Compound, Case, Method, Remark, Electron affinity [eV]
ordered ZrSe1.5S0.5, "two-dimensional crystal, isotropic in-plane strain of +3%", MS2, doubtful, 5.1
boron nitride (BN), "two-dimensional crystal, isotropic in-plane strain of +0.8%", PW91, -, 1.3
tin monoxide (SnO), two-dimensional crystal, PBE+D3, -, 2.3
MoO3, "sheet, -2% biaxial strain in its plane", DFT (LDA), -, 7.2
HfZrTiSe6, "two-dimensional crystal, isotropic in-plane strain of +1.5%", DFT-PBEsol, -, 5.3
In5GaTe2Se4, "two-dimensional crystal, isotropic in-plane strain of -1.5%", revPBE, doubtful, 3.8
HfW2S3Se3, two-dimensional crystal, DFT-PBEsol, doubtful, 5.3
ordered W0.5Mo0.5S2, "two-dimensional crystal, in-plane uniaxial ε = +6%, ⊥ shortest lattice translation", HSE06@PBE, -, 4.0
ScSbSe2Te, two-dimensional crystal, DFT-PBE, doubtful, 4.8
InGaSSe, "sheet, +0.5% biaxial strain in its plane", PBE0@PBE, doubtful, 3.8
Hf2TiSnS8, two-dimensional crystal, WC, -, 5.8
tin monosulfide (SnS), two-dimensional crystal, DFT (LDA), -, 3.4
Bi2Sb2SeTe2S3, two-dimensional crystal, PBE0@PBE, -, 4.5
GeBi2S2Te2, two-dimensional crystal, DFT-PBE, -, 4.8
HfZrO3Te, "two-dimensional crystal, -1% uniaxial strain along the shortest lattice vector", MS2, doubtful, 4.1
SnBiSbTe4, sheet, DFT (r2SCAN), doubtful, 4.3
tin selenide (SnSe), two-dimensional crystal, DFT (r2SCAN), doubtful: it relaxed to a cell whose proportions differ from the given one's by over 8%, 3.3
In2SeS, "sheet, -1.2% biaxial strain in its plane", DFT (r2SCAN), doubtful, 4.3
ordered Mg0.5Cd0.5Br2, two-dimensional crystal, DFT (r2SCAN), -, 3.5
AsSbSe3, two-dimensional crystal, MS2, doubtful, 4.5
In2SbF, two-dimensional crystal, DFT-PBEsol, doubtful, 3.6
tungsten disulfide (WS2), two-dimensional crystal, DFT (r2SCAN), -, 4.0
cadmium chloride (CdCl2), "two-dimensional crystal, isotropic in-plane strain of -1%", DFT-PBEsol, -, 3.9
SbInSe2Te, sheet, hybrid DFT (HSE06), doubtful, 4.7
ordered AlTe0.5Se0.5, two-dimensional crystal, DFT (LDA), -, 3.8
HAlO2, "sheet, +1.2% uniaxial strain in its plane, at right angles to a shortest lattice vector", HSEsol, "doubtful: the run may have ended in a false, metastable or unconverged electronic or spin state", 1.2
germanium selenide (GeSe), two-dimensional crystal, LAK, -, 3.0
ordered AlSe0.5S0.5, "two-dimensional crystal, in the unit cell of Ga2SeS", HSE06@PBE, doubtful, 3.5
InGe2SbS5, two-dimensional crystal, LAK, doubtful, 5.0
Nb4SiSe4, two-dimensional crystal, PBE0@PBE, "doubtful: the step to a band edge, which was taken from another method's bands, may not hold here", 4.8
H4MgCdO4, "sheet, +1% biaxial strain in its plane", DFT-PBEsol, -, 1.6
SnGeBi4Te8, "two-dimensional crystal, in-plane uniaxial ε = -1%, ⊥ shortest lattice translation", DFT-PBEsol, doubtful, 4.8